Q: What does PBEsol, for the best-conducting or the mean polarisation give for Sn5Sc2 (space group #59) (wavelength: 633, thickness: 10)?
A: The lowest plasmon energy (best-conducting or mean polarization) is 13.89 eV.

Task: estimate the r2SCAN, for the best-conducting or the mean polarisation result for Bi2RhCa (space group #129) (remark: above a zero of ε1 at 4.33 eV that is too damped to count).
Answer: lowest plasmon energy (best-conducting or mean polarization) 13.80 eV